{"compound": "BNH", "space_group": "P21/c, no. 14", "method": "r²SCAN+rVV10", "mass per unit volume [g cm⁻³]": 1.62, "signed distance to the hull of all other phases (positive above) [meV/atom]": 99, "cohesive energy [eV per atom]": 5.32}
{"compound": "rhombohedral aluminium carbide", "method": "PBEsol, with the gap widened to HSE06's", "high-frequency dielectric constant with the band gap corrected to the HSE06 value": 7.1, "static relative permittivity εr with the bandgap opened to match HSE06": 15.8}
{"compound": "copper beryllium gallium oxide CuBe3GaO5", "space_group": "R3m, no. 160", "method": "HSEsol", "cell volume per atom [Å3/atom]": 8}
{"compound": "ReAl2 intermetallic", "space_group": "P6222, no. 180", "method": "DFT-r2SCAN", "cell volume per atom [Å3/atom]": 14}
{"compound": "Ca2Hf5O12", "space_group": "C2", "method": "r²SCAN with independent particles and HSE06's gap", "Abbe number Vd": 43.4, "variation of the optical absorption onset with polarisation [eV]": 0.51, "electronic contribution to the relative permittivity at the independent-particle level": 3.89, "absorption coefficient at 589 nm [per μm]": 0.00}
{"compound": "BaSi7P10", "space_group": "P1", "method": "r²SCAN, averaged at 300 K, over all directions", "avg. mh* [m₀]": 1.35}
{"compound": "Te8S", "space_group": "C2, no. 5", "method": "DFT-HSE06", "theoretical energy gap [eV]": 1.1}
{"compound": "BaPt2Au intermetallic", "space_group": "R-3m, no. 166", "system": "(10-14) face", "method": "DFT-r2SCAN", "E_surf [J m⁻²]": 0.9}